Computed values

[r2SCAN meta-GGA] a-InGaZnO4 cooled at a rate of 270 × 10¹² K/s, Zn atom (neighbours O at 1.98, 2.01, 2.07, 2.23 and 2.28 Å; nearest metal Zn at 2.82 Å; 2.43 Å from the defect) at interstitial H (charge 0; as H on metal; nearest metals Zn at 1.8 Å, Ga at 2.3 Å, Zn at 2.4 Å, Ga at 2.5 Å and Ga at 3.3 Å) (remark: a learned potential made the glass; the structure isn't a minimum in HSE06; the isotropic part lacks core polarization; this form is never the stable one in HSE06): isotropic ⁶⁷Zn hyperfine coupling = -9.4 MHz, principal ⁶⁷Zn hyperfine value (smallest in size) = -9.0 MHz, principal ⁶⁷Zn hyperfine value (middle in size) = -9.5 MHz, principal ⁶⁷Zn hyperfine value (largest in size) = -9.8 MHz